Calculated properties

At the DFT (r2SCAN) level, Y3NbPt12 (P4/mmm) shows a total DOS at the Fermi energy calculated with SOC of 0.47 per eV per atom and an E_coh (SOC) of 5.97 eV/atom.

According to r2SCAN+rVV10, K2ZrSnTe4 (P2/m) has a total DOS at the Fermi energy calculated with SOC of 0.06 per eV per atom.

At the r2SCAN+rVV10 level, Ti2Te3Se (Pm) shows a total DOS at the Fermi energy calculated with SOC of 0.36 per eV per atom.

According to DFT (r2SCAN), La2Pt4AgAl3 (P-4m2) has a total DOS at the Fermi energy calculated with SOC of 0.55 per eV per atom.

According to DFT (r2SCAN), ThMgZn (P-62m) has a total DOS at the Fermi energy calculated with SOC of 0.47 per eV per atom.

At the DFT (r2SCAN) level, IrPtZn2 (P4/mmm) shows a total DOS at the Fermi energy calculated with SOC of 0.33 per eV per atom and an E_coh (SOC) of 4.01 eV/atom.

At the r2SCAN+rVV10 level, Tl2Mn2NpSe4 (C2/m) shows a total DOS at the Fermi energy calculated with SOC of 0.23 per eV per atom.

At the r2SCAN+rVV10 level, Ac2Ni2Se (R-3m) shows a total DOS at the Fermi energy calculated with SOC of 0.85 per eV per atom.

At the DFT (r2SCAN) level, Mg2GaBi (P4/mmm) shows a total DOS at the Fermi energy calculated with SOC of 0.30 per eV per atom.

According to DFT (r2SCAN), Au2GaAl3 (P-4m2) has a total DOS at the Fermi energy calculated with SOC of 0.27 per eV per atom.

At the DFT (r2SCAN) level, Rh2NiSb (I4/mmm) shows a total DOS at the Fermi energy calculated with SOC of 0.70 per eV per atom.

According to DFT (r2SCAN), Hf6Ni7Ga16 (Fm-3m) has a total DOS at the Fermi energy calculated with SOC of 0.30 per eV per atom.

At the r2SCAN+rVV10 level, LaSbAs2 (Cm) shows a total DOS at the Fermi energy calculated with SOC of 0.016 per eV per atom.

At the DFT (r2SCAN) level, SrLaOsO6 (P-31c) shows a total DOS at the Fermi energy calculated with SOC of 0.49 per eV per atom.

At the DFT (r2SCAN) level, CaMgPb (Pnma) shows a total DOS at the Fermi energy calculated with SOC of 0.13 per eV per atom.

At the DFT (r2SCAN) level, Mg6PtCu2 (Immm) shows a total DOS at the Fermi energy calculated with SOC of 0.37 per eV per atom and an E_coh (SOC) of 2.84 eV/atom.